First-principles data

Q: What does r2SCAN give for aluminum at a Σ = 7 (111) twist boundary in an fcc copper bicrystal (most stable site, one solute atom per 1.16 nm²)?
A: The shortest Al-Cu distance from the solute is 2.50 Å, the net atomic charge of the Al solute (Bader) is 1.70 e and the volume of the Voronoi polyhedron around the Al solute is 11.8 Å^3.